Computed values

## a-SiO2 with CH3 bonded to surface Si at 4.1 groups/nm², Si atom (in a molecule with no bond to the surface; bonded to 2 H and 2 N) of intact adsorbed SiH2(NEt2)2, 0.69 nm⁻² coverage
HSE06 ΔSCF on r2SCAN+rVV10 geometries results
remark: not checked against measurements; one small patch, and a learned potential made the glass
core-level Si 2p3/2 binding-energy shift (relative to Si bonded to 2 H and 2 N in gaseous SiH2(NEt2)2): -0.77 eV

## pristine α-Al2O3(0001), Si atom (in SiH3; bonded to 3 H, and to O of the surface) of reacted SiH3Cl (split into SiH3 (on O) and Cl (on Al)), 0.73 nm⁻² coverage
r2SCAN ΔSCF on r2SCAN+rVV10 geometries results
remark: not checked against measurements; other products may be lower
shift in Si 2p3/2 binding energy from that of Si bonded to 3 H and Cl in SiH3Cl vapor: -1.60 eV
initial-state part of the Si 2p3/2 shift (relative to Si bonded to 3 H and Cl in gaseous SiH3Cl): -0.47 eV
final-state (screening) part of the Si 2p3/2 shift (relative to Si bonded to 3 H and Cl in gaseous SiH3Cl): -1.13 eV

## fluorinated m-HfO2(-111) slab with 18.3 F atoms per nm² of surface, Si atom (bonded to 3 C and Cl) of intact adsorbed SiMe3Cl, 0.76 nm⁻² coverage
r2SCAN ΔSCF on r2SCAN+rVV10 geometries results
remark: not checked against measurements; the surface is metastable, as it has a lower form; a bond of the surface opens
core-level shift (CLS) of Si 2p3/2 relative to the Si atom with 3 C and one Cl as nearest neighbors in the free Me3SiCl molecule: 1.17 eV
initial-state part of the Si 2p3/2 shift (relative to Si bonded to 3 C and Cl in gaseous SiMe3Cl): 2.07 eV
final-state (screening) part of the Si 2p3/2 shift (relative to Si bonded to 3 C and Cl in gaseous SiMe3Cl): -0.90 eV

## (2×2)-O/Ru(0001) (0.25 ML, hcp hollow), Si atom (in C3H7ClSi; bonded to C and Cl, and to O and Ru of the surface) of reacted Si(nPr)Cl3 (split into C3H7ClSi (on O and Ru) and 2 × Cl (on Ru)), 0.99 nm⁻² coverage
r2SCAN ΔSCF on r2SCAN+rVV10 geometries results
remark: not checked against measurements; other products may be lower
core-level Si 2p3/2 binding-energy shift (relative to Si bonded to C and 3 Cl in gaseous Si(nPr)Cl3, after adding the adsorbate-free surface's work function): -3.47 eV
initial-state part of the Si 2p3/2 shift (relative to Si bonded to C and 3 Cl in gaseous Si(nPr)Cl3, after adding the adsorbate-free surface's work function): -0.88 eV
final-state (screening) part of the Si 2p3/2 shift (relative to Si bonded to C and 3 Cl in gaseous Si(nPr)Cl3, after adding the adsorbate-free surface's work function): -2.59 eV